{"compound": "α-cristobalite SiO2(101) with 4.9 Si-CH3 per nm²", "system": "recoil ejection of O from the surface, 11.92 eV primary knock-on atom O, 2.45 Å deeper than the outermost atom, 2 O–Si bonds to the slab, directed along the normal toward vacuum, 1.63 nm² cell, 0 K, one simulation", "method": "r2SCAN molecular dynamics", "O restoring force (t = 4.61 fs) [eV/Å]": 6.11, "O restoring force (t = 9.96 fs) [eV/Å]": 7.63, "O restoring force (t = 15.84 fs) [eV/Å]": 5.25, "O restoring force (t = 26.27 fs) [eV/Å]": 1.58, "O restoring force (t = 39.77 fs) [eV/Å]": 0.97, "O restoring force (t = 56.27 fs) [eV/Å]": 0.55}
{"compound": "fluorinated monoclinic ZrO2(001), with 7.5 bridging F per nm²", "system": "recoil ejection of O from the surface, 10.43 eV primary knock-on atom O, 0.22 Å deeper than the outermost atom, 2 O–Zr bonds to the slab, directed along the normal toward vacuum, 1.07 nm² cell, 0 K, one simulation", "method": "r2SCAN molecular dynamics", "O restoring force (t = 4.94 fs) [eV/Å]": 5.70, "O restoring force (t = 10.75 fs) [eV/Å]": 6.13, "O restoring force (t = 16.94 fs) [eV/Å]": 2.33, "O restoring force (t = 25.94 fs) [eV/Å]": 1.90, "O restoring force (t = 36.87 fs) [eV/Å]": 1.16, "O restoring force (t = 49.99 fs) [eV/Å]": 0.66}
{"compound": "pristine W(110) after an uptake of 1.2 O atoms nm⁻²", "system": "recoil ejection of O from the surface, 0.85 nm² slab at 0 K, outermost O with 3 bonds to substrate W, launched at 7.635 eV along the outward normal, single run", "method": "r2SCAN molecular dynamics", "O restoring force (t = 5.82 fs) [eV/Å]": 5.02, "O restoring force (t = 12.95 fs) [eV/Å]": 4.94, "O restoring force (t = 23.22 fs) [eV/Å]": 1.88, "O restoring force (t = 34.91 fs) [eV/Å]": 1.03, "O restoring force (t = 52.47 fs) [eV/Å]": 0.42}
{"compound": "bare amorphous HfO2", "system": "recoil ejection of O from the surface, 1.19 nm² slab at 0 K, outermost O with 2 bonds to substrate Hf, launched at 10.46 eV along the outward normal, single run", "method": "r2SCAN molecular dynamics", "remark": "a learned potential made the glass", "O restoring force (t = 4.93 fs) [eV/Å]": 5.39, "O restoring force (t = 10.66 fs) [eV/Å]": 5.84, "O restoring force (t = 16.67 fs) [eV/Å]": 3.75, "O restoring force (t = 25.9 fs) [eV/Å]": 1.53, "O restoring force (t = 36.91 fs) [eV/Å]": 0.99, "O restoring force (t = 49.61 fs) [eV/Å]": 0.60}
{"compound": "bare α-Al2O3(1-102)", "system": "recoil ejection of O from the surface, 1.22 nm² slab at 0 K, outermost O with 3 bonds to substrate Al, launched at 11.69 eV along the outward normal, single run", "method": "r2SCAN molecular dynamics", "O restoring force (t = 4.62 fs) [eV/Å]": 4.38, "O restoring force (t = 9.76 fs) [eV/Å]": 5.57, "O restoring force (t = 14.81 fs) [eV/Å]": 5.13, "O restoring force (t = 22.38 fs) [eV/Å]": 3.21, "O restoring force (t = 32.19 fs) [eV/Å]": 1.30, "O restoring force (t = 44.05 fs) [eV/Å]": 0.93}